We ran r2SCAN on HSE06 geometries on an O vacancy defect neighboring Sr incorporated on the Hf sublattice in baddeleyite-type HfO2 (charge +1, spin 1/2, on the O site with 3 Hf at a mean 2.08 Å, about C1 symmetry, nucleus: O with 3 Hf at 2.05 to 2.19 Å, 2.38 Å from the atom with the most spin) (remark: this charge is never the stable one) and found that its ¹⁷O quadrupole coupling constant is -3.89 MHz and its net unpaired spin inside the atomic Voronoi polyhedron is 0.252 electrons.